First-principles data

HSE gives Pd4CuIn (space group F-43m) (lattice parameters set to Ni4CuIn values) a computed band gap of 0.00 eV.
GW (G0W0 from PBEsol) gives Tl2RbAsF6 (space group Fm-3m) (lattice parameters set to Cs2RbAsF6 values) a computed band gap of 4.21 eV.